Computed values

crystal  space group  theory  result
Y4AuBiSe2  P2/m  r²SCAN+rVV10  Fermi-level DOS including spin-orbit effects 0.54 per eV per atom
Rb2TlCeSe4  P2/m  r²SCAN+rVV10  Fermi-level DOS including spin-orbit effects 0.81 per eV per atom
MgAuO2  Cmmm  r2SCAN  Fermi-level DOS including spin-orbit effects 0.11 per eV per atom
NbPt14Zn  P4/mmm  r2SCAN  Fermi-level DOS including spin-orbit effects 0.99 per eV per atom; SOC-corrected cohesive energy 5.27 eV/atom
Fe5NiPt4  Pmmm  r2SCAN  Fermi-level DOS including spin-orbit effects 0.60 per eV per atom; SOC-corrected cohesive energy 5.09 eV/atom
Ba2Au3GaGe4  P-4m2  r2SCAN  Fermi-level DOS including spin-orbit effects 0.38 per eV per atom
PdSbTe  P3m1  r2SCAN  Fermi-level DOS including spin-orbit effects 0.44 per eV per atom
SrCaSbF2  I4mm  r2SCAN  Fermi-level DOS including spin-orbit effects 0.14 per eV per atom
Mn2AgAu8  C2/m  r2SCAN  Fermi-level DOS including spin-orbit effects 0.32 per eV per atom
La2Ir3ZnGe4  P-4m2  r2SCAN  Fermi-level DOS including spin-orbit effects 0.59 per eV per atom
Hg2Tl6SeS2  C2/m  r²SCAN+rVV10  Fermi-level DOS including spin-orbit effects 0.007 per eV per atom
Fe4Pt5Au  P4/mmm  r2SCAN  Fermi-level DOS including spin-orbit effects 0.63 per eV per atom
Mg4InSn  P4/mmm  r2SCAN  Fermi-level DOS including spin-orbit effects 0.27 per eV per atom
Pd5Ag2Bi2  C2/m  r2SCAN  Fermi-level DOS including spin-orbit effects 0.52 per eV per atom
AgCuSn2Te4  Fmm2  r²SCAN+rVV10  Fermi-level DOS including spin-orbit effects 0.19 per eV per atom
Zr12Al3Sb  Pmmm  r2SCAN  Fermi-level DOS including spin-orbit effects 0.96 per eV per atom